formula; system; theory; remark; attacked-Nb Bader charge [e]; net atomic charge of the leaving O from Bader analysis [e]; partial charge (Bader) on the molecule's O [e]; Bader charge of the transferred hydrogen [e]
amorphous-phase Nb2O5; reaction Nb-O + H2O → Nb-OH + H-O of one molecule with one Nb-O bond, at one 1.91 Å bond picked as typical, with the attacked Nb bonded to 5 O, and the leaving O to 2 Nb at an angle of 151° to the bond, with the molecule beside it, before it reacts; r2SCAN+rVV10; "a learned potential made the glass; other bonds change too"; 2.72; -1.18; -1.32; 0.66